Formula; System; Functional; Remark; Result
perovskite-type BaTiO3 in which calcium replaces 1 of the barium atoms and hafnium replaces 1 of the titanium atoms in 8 formula units; SG R3m, 1 SQS cell, unstressed; r²SCAN+rVV10; not checked against measurements; "mean bond length of Ba 2.840 Å; shortest bond of Ba 2.751 Å; effective coordination number of Ba 11.9; largest displacement of Ba from its ideal site 0.11 Å; mean bond length of Ca 2.669 Å; shortest bond of Ca 2.475 Å"
perovskite-phase BaTiO3 with 1 bismuth and 1 lithium co-substituted for barium in every 8 formula units; most stable configuration found, cell and ions fully relaxed, P4mm symmetry; r²SCAN+rVV10; not checked against measurements; "mean bond length of Ba 2.820 Å; shortest bond of Ba 2.743 Å; effective coordination number of Ba 11.6; largest displacement of Ba from its ideal site 0.22 Å; mean bond length of Li 2.036 Å; shortest bond of Li 2.036 Å"